Calculated properties

formula; space group; system; functional; remark; result
CO on Pt(111); -; 1.29 nm² cell; r²SCAN+rVV10//rev-vdW-DF2; "the surface itself rearranges; a forced packing, past saturation"; average adsorption energy per adsorbate at a coverage of 15.5 nm⁻² (negative if bound) -1.08 eV
gas-phase dissociative electron attachment e⁻ + AlH2(NMe2) → AlH2⁻ + NMe2; -; -; B2GP-PLYP-D3(BJ)//ωB97X-D3(BJ); not checked against measurements; thermodynamic threshold energy at 0 K 3.15 eV
InGaZnO4; P2/m; Hf on In's site next to Li on Zn's site, with its cations ordered, in its lowest form at each charge; DFT-HSE06; not checked against measurements; "V_rel (q = 0) -4.0 Å^3; slope of the defect formation energy versus biaxial strain in the (001) plane (tensile positive) for charge state 0 3 meV/%; strain derivative of the defect formation energy under uniaxial tension along [100], charge state 0 -13 meV/%"
Si substituting for Co at the coincidence interface of B20 CoSi(001) with N-terminated TiN(111); -; one antisite atom per 1.15 nm², matched at 6:15 surface cells, rotated by 0°, TiN strained by 1.5% and -2.4%; DFT-r2SCAN; "not checked against measurements; an idealized interface, with no sites tried inside the TiN; may not be fully relaxed; the host has moments that may be an artifact; the interface was relaxed in a higher electronic state"; free-surface segregation energy from a substitutional site in bulk CoSi (negative if bound) (antisite atom on the TiN fracture surface) -4.03 eV
clean iridium (111) surface; -; reaction H2O → OH* + H* (dissociative adsorption), 1.02 nm² cell; rev-vdW-DF2//r²SCAN+rVV10; r2SCAN+rVV10 missed its lab check on barriers; "E_a (relative to the adsorbed state) 0.83 eV; saddle-point energy relative to the separated reactants 0.35 eV; E_a,rev 0.39 eV"
aluminum- and fluorine-doped Hf0.5Zr0.5O2 in the nonpolar Pbcn o-phase (12.5% of cation sites and 6.25% of anion sites, respectively); -; stress-free, one quasi-random Hf14Zr14Al4O60F4 cell; HSE06 on r²SCAN+rVV10 geometries; "not checked against measurements; a more distorted form of the stress-free polar phase is lower"; ΔE vs. Pca2_1 -15.4 meV per formula unit
W; Im-3m, #229; interstitial fluorine at an edge dislocation with Burgers vector along ⟨100⟩, Burgers vector ⟨100⟩, line along ⟨011⟩, glide plane (011), one defect per 8.9 Å of line; RPBE on PBEsol geometries; the same calculation in r2SCAN missed its lab check; E_b to the dislocation, positive if attractive 4.88 eV
gas-phase abstraction Ir(MeCp)(chd) + O → Ir(cyclo[C(CH2)CHCHCHCH])(chd) + OH; -; chd: 1,3-cyclohexadiene; transition-state theory with Eckart tunneling on ωB97M-V//ωB97X-D3(BJ); "not checked against measurements; a lower saddle may exist"; "log₁₀ reaction probability per collision (100 °C, high-pressure limit) -4.2; log₁₀ reaction probability per collision (200 °C, high-pressure limit) -4.0; log₁₀ reaction probability per collision (300 °C, high-pressure limit) -3.9; log₁₀ reaction probability per collision (400 °C, high-pressure limit) -3.8"